First-principles data

We ran DFT-PBE on NaBH$_{4}$ in F-43m, No. 216 and found that its bulk modulus is 15 GPa. In experiments on NaBH4 (Fm-3m), the bulk modulus is 15 GPa. We ran r2SCAN0 on Cs$_{2}$NaLuCl$_{6}$ double perovskite and found that its calculated least direct gap is 8.00 eV, its density is 3.71 g/cm³ and its energy above competing phases is -29 meV/atom. We ran r2SCAN, from the elastic constants on Li5Ca3MnN6 in P31m and found that its longitudinal sound speed of a polycrystal is 7.39 km/s, its shear sound speed of a polycrystal is 4.41 km/s and its Debye temperature from the elastic constants is 632 K. When LiSrAs in P4/nmm, No. 129 is calculated with DFT (r2SCAN), the calculated least direct gap is 1.23 eV. When PbHgO$_{2}$ in R-3m, No. 166 is calculated with hybrid DFT (HSE06), the calculated least direct gap is 2.69 eV. When NaV$_{2}$O$_{5}$ in C2/m, No. 12 is calculated with r2SCAN+U, the density is 3.59 g/cm³ and the energy above competing phases is 38 meV/atom. Measurements on NaV2O5 (α', Pmn21) find a density of 3.47 g/cm³ (X-ray density from lattice constants). When AgTlCs2Br6 in Fm-3m, no. 225 is calculated with DFT (r2SCAN), the calculated band gap is 0.00 eV. As measured, it has a band gap of 0.95 eV (double perovskite, direct, parity-forbidden transition). We ran DFT (r2SCAN) on MoBi$_{2}$ in I4/mcm, No. 140 and found that its net moment is 0.00 μB/atom. We ran DFT (r2SCAN) on Na$_{3}$Mn$_{2}$NiP$_{3}$ in Pmmn, No. 59 and found that its energy of formation is -0.61 eV/atom. We ran DFT (r2SCAN) on Ti$_{6}$AlSi in P-6m2, No. 187 and found that its net moment is 0.00 μB/atom. When Rh$_{12}$Te$_{5}$ in I4/m, No. 87 is calculated with DFT (r2SCAN), the volume is 16.4 Å³/atom. We ran DFT (r2SCAN) on VCoGa8 in P4/nmm and found that its volume is 17.5 Å³/atom. When BaBe$_{2}$P$_{2}$ in I4/mmm, No. 139 is calculated with hybrid DFT (HSE06), the calculated band gap is 0.81 eV. We ran r2SCAN+rVV10 on MnOF$_{2}$·2H$_{2}$O in C2/m, No. 12 and found that its volume is 8.1 Å³/atom. When Ca2Sn in P-62m is calculated with the RPA on formation and cohesion (on PBEsol's orbitals), the cohesive energy by the RPA is 2.70 eV per atom. When BaGe$_{2}$P$_{2}$ in I4$_{1}$/amd, No. 141 is calculated with DFT (r2SCAN), the density is 4.58 g/cm³, the energy above competing phases is 92 meV/atom and the cohesive energy is 3.85 eV/atom. Experimentally, BaGe2P2 (P42mc) has a density of 4.6 g/cm³ (single crystal, measured density).